Task: estimate the r²SCAN result for an O atom (of a hydroxyl; neighbours In at 2.07 Å (which has 5 O), In at 2.14 Å (6 O); H at 0.976 Å; 0.98 Å from the defect) at interstitial H (charge +1; as a hydroxyl; nearest metals In at 2.6 Å, Ga at 2.6 Å, In at 2.8 Å, In at 3.1 Å and In at 3.1 Å) in non-crystalline In–Ga–Zn oxide with [In]:[Ga]:[Zn] = 3:2:1 (remark: such values missed their lab check; a learned potential made the glass; includes a lasting rearrangement of the glass; the sign means little, as η is near 1).
Answer: quadrupole coupling C_Q of ¹⁷O -5.97 MHz and field-gradient asymmetry η 0.99

Q: What does LAK on r2SCAN geometries give for an In atom (bonded to 5 O; to 6 O without the defect; 3.81 Å from the defect) at an O vacancy (charge +2; the missing O was bonded to 3 In and 1 Ga; nearest metals Ga at 2.1 Å, In at 2.5 Å, In at 2.5 Å, In at 2.7 Å and In at 3.3 Å) in non-crystalline In–Ga–Zn oxide with [In]:[Ga]:[Zn] = 3:1:1 (remark: such values missed their lab check, which had only other elements; a learned potential made the glass)?
A: The quadrupole coupling C_Q of ¹¹⁵In is 234 MHz.